Simulation summary

Within r2SCAN, Si→Al substitution at the NiSi₂(001)/Si(001) junction interface (1.69×10¹⁴ cm⁻²) (remark: an idealized interface; this method failed its lab check) is found to have a Δφ_Bn, doped minus clean interface of 0.06 eV.
Mg_Ga at the Ag(110)/GaAs(110) interface (0.73×10¹⁴ cm⁻²) was studied in r2SCAN (remark: an idealized interface; this method failed its lab check on Si and Ge), where its Δφ_Bn, doped minus clean interface equals 0.05 eV.
H as an interstitial at the interface of TiC(111) on 4H-SiC(0001) (3.05×10¹⁴ per cm²) was studied in HSE06 (remark: a nearly equal site gives another shift; a lone dopant may differ; an idealized interface; the same calculation in r2SCAN failed its lab check on Si and Ge), where its Δφ_Bn, doped minus clean interface equals -0.07 eV.
TiN(001)/In₀.₅Ga₀.₅As(001) heterojunction with Sb replacing As at the interface (1.44×10¹⁴ cm⁻²) was studied in HSE06 (remark: the Fermi level reaches a band edge; a coarse k-mesh; an idealized interface; the same calculation in r2SCAN failed its lab check on Si and Ge), where its Δφ_Bn, doped minus clean interface equals 0.05 eV.
Within HSE06, TiGe₂(010)/Ge(001) interface with Sb substituted for Ge (1.24×10¹⁴ cm⁻²) (remark: an idealized interface; the same calculation in r2SCAN failed its lab check) is found to have a Δφ_Bn, doped minus clean interface of -0.07 eV.
Within r2SCAN, O as an interstitial at the interface of NiSi(100) on Si(111) (0.65×10¹⁴ per cm²) (remark: another sort of site lies lower; an idealized interface; this method failed its lab check) is found to have a Δφ_Bn, doped minus clean interface of 0.01 eV.
Within r2SCAN, O in place of As at the interface of TiN(001) on In0.5Ga0.5As(001) (1.44×10¹⁴ per cm²) (remark: the Fermi level reaches a band edge; an idealized interface; this method failed its lab check on Si and Ge) is found to have a Δφ_Bn, doped minus clean interface of -0.25 eV.
Within HSE06, In in place of Si at the interface of Ti5Si3(0001) on Si(111) (1.95×10¹⁴ per cm²) (remark: another sort of site lies lower; an idealized interface; the same calculation in r2SCAN failed its lab check) is found to have a Δφ_Bn, doped minus clean interface of 0.01 eV.
Sb in place of Si at the interface of TiN(001) on Si(001) (0.67×10¹⁴ per cm²) was studied in r2SCAN (remark: a nearly equal site gives another shift; an idealized interface; this method failed its lab check), where its Δφ_Bn, doped minus clean interface equals -0.10 eV.
H as an interstitial at the interface of C54-TiSi2(311) on Si(111) (1.3×10¹⁴ per cm²) was studied in r2SCAN (remark: an idealized interface; this method failed its lab check), where its Δφ_Bn, doped minus clean interface equals -0.03 eV.
TiN(001)/In₀.₅Ga₀.₅As(001) heterojunction with C replacing As at the interface (1.44×10¹⁴ cm⁻²) was studied in HSE06 (remark: the Fermi level reaches a band edge; a coarse k-mesh; an idealized interface; the same calculation in r2SCAN failed its lab check on Si and Ge), where its Δφ_Bn, doped minus clean interface equals 0.84 eV.
Within r2SCAN, ZrB₂(0001)/GaN(0001) heterojunction with Pt replacing Zr at the interface (0.71×10¹⁴ cm⁻²) (remark: carriers limit the shift; an idealized interface; this method failed its lab check on Si and Ge) is found to have a Δφ_Bn, doped minus clean interface of -0.18 eV.